Calculated properties

We ran HSEsol on a (010)-oriented surface of Ga<sub>2</sub>S<sub>2</sub>Te in Cc (10.4 Å thick layer) and found that its electron affinity is 4.35 eV.
When the (001) surface of ScAlN2 in P4/nmm (8.4 Å film) is calculated with DFT (PBEsol), the electron affinity is 2.44 eV.
We ran r2SCAN meta-GGA on a (100)-oriented surface of ordered Mg<sub>0.5</sub>Hg<sub>0.5</sub>Te in Pmn2<sub>1</sub> (4.6 Å thick layer) and found that its electron affinity is 3.40 eV.
When a (100)-oriented surface of Ba<sub>2</sub>HfSe<sub>4</sub> in I4/mmm (12.8 Å thick layer) is calculated with HSE06 hybrid DFT, the electron affinity is 3.47 eV.
We ran HSE06 hybrid DFT on a (010)-oriented surface of CuCd<sub>2</sub>GaS<sub>4</sub> in Cm (7.8 Å thick layer) and found that its electron affinity is 3.75 eV.
When a (11-20)-oriented surface of ordered In<sub>0.25</sub>Ga<sub>0.75</sub>P<sub>0.75</sub>Sb<sub>0.25</sub> in P3m1 (8.1 Å thick layer) is calculated with DFT (PBEsol), the electron affinity is 3.90 eV.
We ran r2SCAN meta-GGA on a (100)-oriented surface of K<sub>2</sub>TlBr<sub>3</sub> in Immm (9.3 Å thick layer) and found that its electron affinity is 1.38 eV.
When the (100) surface of Ra2MgF6 in I4/mmm (4.1 Å film) is calculated with HSE12, the electron affinity is 1.32 eV.
We ran HSE06 hybrid DFT on a (101)-oriented surface of HgGa<sub>2</sub>Po<sub>4</sub> in I-42m (5.5 Å thick layer) and found that its electron affinity is 3.65 eV.
We ran HSE06 hybrid DFT on a (001) film of CuBiO3 (about 13 Å thick (on the ordered crystal's own axes), with As for the outermost Bi) and found that its electron affinity is 5.51 eV.
When the (010) surface of Al5P4Sb in Cm (4.0 Å film) is calculated with DFT (PBEsol), the electron affinity is 3.83 eV.
When Sn<sub>Sb</sub> (6-fold site) in a sheet of ordered BiSbS<sub>1.5</sub>Se<sub>1.5</sub> (substitution level 1/12) is calculated with r2SCAN meta-GGA (remark: doubtful), the electron affinity is 4.70 eV.
We ran r2SCAN meta-GGA on a (11-20)-oriented surface of CsScS<sub>2</sub> in R3m (13.4 Å thick layer) and found that its electron affinity is 1.82 eV.
When a (11-20)-oriented surface of ordered In<sub>0.5</sub>Al<sub>0.5</sub>As in P3m1 (16.6 Å thick layer) is calculated with r2SCAN meta-GGA, the electron affinity is 3.82 eV.
When a (010)-oriented surface of ordered Ba<sub>0.2</sub>Sr<sub>0.8</sub>O in C2/m (5.5 Å thick layer) is calculated with DFT (PBEsol), the electron affinity is 1.65 eV.
We ran HSE06 hybrid DFT on an ultrathin sheet of HgPF<sub>6</sub>Br (remark: doubtful) and found that its electron affinity is 7.23 eV.